[PBEsol+DMFT] Ta2Mo [Fmmm]: highest long-lived on-site d-electron moment in the paramagnetic (PM) phase = 0.072 μ_B, maximum instantaneous local moment of a d shell = 1.736 μ_B, quasiparticle mass renormalisation = 1.026
[PBEsol+DMFT] Y2PdAg [Fm-3m]: highest long-lived on-site d-electron moment in the paramagnetic (PM) phase = 0.020 μ_B, maximum instantaneous local moment of a d shell = 0.742 μ_B, quasiparticle mass renormalisation = 1.004
[PBEsol+DMFT] ordered TaNbGe0.5Si0.5 [P4mm]: highest long-lived on-site d-electron moment in the paramagnetic (PM) phase = 0.055 μ_B, maximum instantaneous local moment of a d shell = 1.701 μ_B, quasiparticle mass renormalisation = 1.032
[PBEsol+DMFT] La2Mn2O3Te2 [I4/mmm], lattice parameters set to La2Mn2O3Se2 values: highest long-lived on-site d-electron moment in the paramagnetic (PM) phase = 4.722 μ_B, maximum instantaneous local moment of a d shell = 4.752 μ_B
[PBEsol+DMFT] ScNi5 [F-43m]: highest long-lived on-site d-electron moment in the paramagnetic (PM) phase = 0.494 μ_B, maximum instantaneous local moment of a d shell = 1.034 μ_B, quasiparticle mass renormalisation = 1.876
[PBEsol+DMFT] CaVBr5Cl [P1]: highest long-lived on-site d-electron moment in the paramagnetic (PM) phase = 1.127 μ_B, maximum instantaneous local moment of a d shell = 1.756 μ_B
[PBEsol+DMFT] TaRuN [P4/nmm]: highest long-lived on-site d-electron moment in the paramagnetic (PM) phase = 0.187 μ_B, maximum instantaneous local moment of a d shell = 1.504 μ_B, quasiparticle mass renormalisation = 1.224
[PBEsol+DMFT] Cd2CoSn [P63/mmc]: highest long-lived on-site d-electron moment in the paramagnetic (PM) phase = 0.158 μ_B, maximum instantaneous local moment of a d shell = 1.338 μ_B, quasiparticle mass renormalisation = 1.355
[PBEsol+DMFT] Nb4CN [C2/m]: highest long-lived on-site d-electron moment in the paramagnetic (PM) phase = 0.096 μ_B, maximum instantaneous local moment of a d shell = 1.684 μ_B, quasiparticle mass renormalisation = 1.092
[PBEsol+DMFT] Cu2MoBr6 [R-3], (0001)-plane biaxial strain: +2.4%, cell clamped out of plane: highest long-lived on-site d-electron moment in the paramagnetic (PM) phase = 2.244 μ_B, maximum instantaneous local moment of a d shell = 2.670 μ_B
[PBEsol+DMFT] Pd3In [R-3m]: highest long-lived on-site d-electron moment in the paramagnetic (PM) phase = 0.029 μ_B, maximum instantaneous local moment of a d shell = 0.673 μ_B, quasiparticle mass renormalisation = 1.054
[PBEsol+DMFT] Rb2MnBr4 [I4/mmm] (remark: not the ground state): highest long-lived on-site d-electron moment in the paramagnetic (PM) phase = 4.856 μ_B, maximum instantaneous local moment of a d shell = 4.870 μ_B
[PBEsol+DMFT] Ni2Ge3O8 [C2/m]: highest long-lived on-site d-electron moment in the paramagnetic (PM) phase = 1.899 μ_B, maximum instantaneous local moment of a d shell = 1.927 μ_B
[PBEsol+DMFT] CoPd2In2 [P3m1]: highest long-lived on-site d-electron moment in the paramagnetic (PM) phase = 0.996 μ_B, maximum instantaneous local moment of a d shell = 1.622 μ_B, quasiparticle mass renormalisation = 2.394
[PBEsol+DMFT] Ti2FeH2 [I4/mmm]: highest long-lived on-site d-electron moment in the paramagnetic (PM) phase = 0.101 μ_B, maximum instantaneous local moment of a d shell = 1.713 μ_B, quasiparticle mass renormalisation = 1.212
[PBEsol+DMFT] NbAl3 [P63/mmc]: highest long-lived on-site d-electron moment in the paramagnetic (PM) phase = 0.152 μ_B, maximum instantaneous local moment of a d shell = 1.744 μ_B, quasiparticle mass renormalisation = 1.092
[PBEsol+DMFT] ZrVSn [P4/nmm]: highest long-lived on-site d-electron moment in the paramagnetic (PM) phase = 0.326 μ_B, maximum instantaneous local moment of a d shell = 1.969 μ_B, quasiparticle mass renormalisation = 1.309
[PBEsol+DMFT] 1T-MnSe2 [P-3m1]: highest long-lived on-site d-electron moment in the paramagnetic (PM) phase = 3.413 μ_B, maximum instantaneous local moment of a d shell = 3.624 μ_B
[PBEsol+DMFT] RhPt2Zn [I-4m2]: highest long-lived on-site d-electron moment in the paramagnetic (PM) phase = 0.181 μ_B, maximum instantaneous local moment of a d shell = 1.213 μ_B, quasiparticle mass renormalisation = 1.107
[PBEsol+DMFT] Y2Rh6BC [Fm-3m]: highest long-lived on-site d-electron moment in the paramagnetic (PM) phase = 0.088 μ_B, maximum instantaneous local moment of a d shell = 1.230 μ_B, quasiparticle mass renormalisation = 1.161
[PBEsol+DMFT] Ta5Ru [C2/m], uniaxial strain ε = +3% along [010]: highest long-lived on-site d-electron moment in the paramagnetic (PM) phase = 0.064 μ_B, maximum instantaneous local moment of a d shell = 1.512 μ_B, quasiparticle mass renormalisation = 1.020
[PBEsol+DMFT] Ni2PtB3 [C2/m]: highest long-lived on-site d-electron moment in the paramagnetic (PM) phase = 0.000 μ_B, maximum instantaneous local moment of a d shell = 1.045 μ_B, quasiparticle mass renormalisation = 1.137
[PBEsol+DMFT] MgPdO3 [R-3]: highest long-lived on-site d-electron moment in the paramagnetic (PM) phase = 0.000 μ_B, maximum instantaneous local moment of a d shell = 1.103 μ_B
[PBEsol+DMFT] BNbO4 [F-43m], -1% biaxial strain in the (001) plane: highest long-lived on-site d-electron moment in the paramagnetic (PM) phase = 0.030 μ_B, maximum instantaneous local moment of a d shell = 1.414 μ_B
[PBEsol+DMFT] TaCo2Al [Fm-3m]: highest long-lived on-site d-electron moment in the paramagnetic (PM) phase = 0.490 μ_B, maximum instantaneous local moment of a d shell = 1.456 μ_B, quasiparticle mass renormalisation = 1.878
[PBEsol+DMFT] ordered W0.75Mo0.25Ge0.25Si1.75 [P4mm]: highest long-lived on-site d-electron moment in the paramagnetic (PM) phase = 0.031 μ_B, maximum instantaneous local moment of a d shell = 1.677 μ_B, quasiparticle mass renormalisation = 1.017
[PBEsol+DMFT] PdO2F [C2221]: highest long-lived on-site d-electron moment in the paramagnetic (PM) phase = 0.710 μ_B, maximum instantaneous local moment of a d shell = 1.277 μ_B
[PBEsol+DMFT] ScPdSi [P63/mmc]: highest long-lived on-site d-electron moment in the paramagnetic (PM) phase = 0.026 μ_B, maximum instantaneous local moment of a d shell = 0.777 μ_B, quasiparticle mass renormalisation = 1.008
[PBEsol+DMFT] LaCo2NiCu2 [Cccm]: highest long-lived on-site d-electron moment in the paramagnetic (PM) phase = 0.969 μ_B, maximum instantaneous local moment of a d shell = 1.634 μ_B, quasiparticle mass renormalisation = 2.874
[PBEsol+DMFT] SnGeTiO6 [P312]: highest long-lived on-site d-electron moment in the paramagnetic (PM) phase = 0.000 μ_B, maximum instantaneous local moment of a d shell = 1.147 μ_B
[PBEsol+DMFT] FePb2 [P42/mnm] (remark: not the ground state): highest long-lived on-site d-electron moment in the paramagnetic (PM) phase = 1.687 μ_B, maximum instantaneous local moment of a d shell = 2.262 μ_B, quasiparticle mass renormalisation = 3.710
[PBEsol+DMFT] half-Heusler TiPdGe: highest long-lived on-site d-electron moment in the paramagnetic (PM) phase = 0.000 μ_B, maximum instantaneous local moment of a d shell = 1.604 μ_B